Task: estimate the r2SCAN result for CsCl-type PdLi (Pm-3m) (-1% biaxial strain in the (001) plane).
Answer: electronic density of states near the Fermi level (within about 0.2 eV) 0.295 states/eV per atom, mean magnitude of the group velocity on the Fermi surface 8.376 10⁵ m/s, energy relative to the unstrained structure 0.878 meV per atom and mean in-plane stress σ∥ (positive = tensile) -0.867 GPa

Q: What does WC give for rhombohedral bismuth (#166) (+4.5% shear strain between [0001] and [11-20]) (remark: doubtful: the average over energy may be far from the value at the Fermi level itself, and can even change the other way)?
A: The electronic density of states near the Fermi level (within about 0.2 eV) is 0.093 states/eV per atom.

Task: estimate the PBEsol result for YFeO3 (R-3c) (on the lattice of YAlO3).
Answer: electronic density of states near the Fermi level (within about 0.2 eV) 0.704 states/eV per atom, spin polarization around the Fermi energy -61.31 % and largest single-site spin moment (m_max) 2.072 μB

Task: estimate the PBE result for ScAlTe2H2 (#25) (at 12 GPa).
Answer: electronic density of states near the Fermi level (within about 0.2 eV) 0.166 states/eV per atom

Q: What does PBEsol give for LaRh3B (lanthanum rhodium boride) (#221) (+2.25% uniaxial strain along [001])?
A: The electronic density of states near the Fermi level (within about 0.2 eV) is 0.726 states/eV per atom, the energy relative to the unstrained structure is 5.929 meV per atom and the uniaxial stress (tension positive) is 5.512 GPa.

Q: What does PBEsol give for ZrS2 (Fm-3m)?
A: The electronic density of states near the Fermi level (within about 0.2 eV) is 0.208 states/eV per atom, the mean magnitude of the group velocity on the Fermi surface is 3.287 10⁵ m/s and the structural energy difference relative to the P42/nmc form is 55.65 meV per atom.

Task: estimate the PBEsol result for LuRu3B2 (lutetium ruthenium boride) (#191) (-1.5% biaxial strain in the (0001) plane).
Answer: electronic density of states near the Fermi level (within about 0.2 eV) 0.593 states/eV per atom, energy relative to the unstrained structure 9.239 meV per atom and mean in-plane stress σ∥ (positive = tensile) -7.489 GPa

Q: What does LDA give for Si2GeSn (#187)?
A: The electronic density of states near the Fermi level (within about 0.2 eV) is 0.133 states/eV per atom.

Task: estimate the PBE result for thallium metal (#225) (+4.5% shear strain between [001] and [110]).
Answer: electronic density of states near the Fermi level (within about 0.2 eV) 0.533 states/eV per atom and mean magnitude of the group velocity on the Fermi surface 11.60 10⁵ m/s

Task: estimate the r2SCAN result for Ba2NbPbO6 (barium niobium lead oxide) (#123) (at 2.5 GPa).
Answer: electronic density of states near the Fermi level (within about 0.2 eV) 0.081 states/eV per atom

Task: estimate the rSCAN result for Ga2AsBi (#115) (on the lattice of In2AsBi).
Answer: electronic density of states near the Fermi level (within about 0.2 eV) 0.456 states/eV per atom and mean magnitude of the group velocity on the Fermi surface 8.628 10⁵ m/s

Q: What does r2SCAN give for cubic Laves phase SrAl2?
A: The electronic density of states near the Fermi level (within about 0.2 eV) is 0.454 states/eV per atom, the Voigt–Reuss–Hill shear modulus is 41.03 GPa, the VRH-averaged elastic modulus E is 97.30 GPa, the elastic stiffness c11 is 104.2 GPa, the elastic stiffness c12 is 25.24 GPa and the elastic stiffness c44 is 42.09 GPa.

Q: What does vdW-DF-cx give for Ti2HfCN2 (#156)?
A: The electronic density of states near the Fermi level (within about 0.2 eV) is 0.358 states/eV per atom.

Task: estimate the RPBE result for AlB3N2Sb2 (P3m1) (at 1 GPa).
Answer: electronic density of states near the Fermi level (within about 0.2 eV) 0.222 states/eV per atom

Q: What does LDA give for RuIrSe4 (ruthenium iridium selenide) (#10)?
A: The electronic density of states near the Fermi level (within about 0.2 eV) is 1.068 states/eV per atom.

Task: estimate the WC result for cubic lutetium dihydride (+1% biaxial strain in the (111) plane, other dimensions held).
Answer: electronic density of states near the Fermi level (within about 0.2 eV) 0.196 states/eV per atom and mean magnitude of the group velocity on the Fermi surface 7.109 10⁵ m/s